First-principles data

| Crystal | System | Method | Remark | Intrinsic coercive field from the path's steepest slope (forward) [MV/cm] | Intrinsic coercive field from the path's steepest slope (backward) [MV/cm] |
|---|---|---|---|---|---|
| polar Pca2₁ ZrO$_{2}$ containing Ca on 6.25% of cation sites together with compensating O-site vacancies on 3.12% of O sites | stress-free cell, one SQS of composition Zr$_{30}$Ca$_{2}$O$_{62}$, uniform +P to -P reversal, polar ↔ spacer layers | r²SCAN+rVV10 | this method missed its lab check; the polar phase is strongly distorted; includes an atom's hop to another site; real films switch at far lower fields | 9.9 | 5.5 |
| ZrO$_{2}$:Sn (Pca2₁, Sn on 12.5% of cation sites) | σ = 0, Zr$_{28}$Sn$_{4}$O$_{64}$ SQS (one configuration), homogeneous P reversal through P4_2/nmc | LDA | the same calculation in r2SCAN+rVV10 missed its lab check; real films switch at far lower fields | 8.5 | 10.5 |